DFT results

C in Fd-3m, Y on C's site, charge +2, spin 3/2, about C3v symmetry, nucleus: C with 3 C at 1.48 to 1.51 Å and 1 Y at 2.00 Å, with the most spin, mean of 3 alike by hybrid DFT (HSE06) (remark: the ground state is unsure) => smallest-magnitude principal value of the ¹³C hyperfine tensor 16.7 MHz, principal ¹³C hyperfine coupling constant of intermediate magnitude 17.0 MHz, ¹³C hyperfine tensor eigenvalue with the largest absolute value 86.2 MHz, core-polarization correction to the ¹³C Fermi-contact hyperfine coupling -27.2 MHz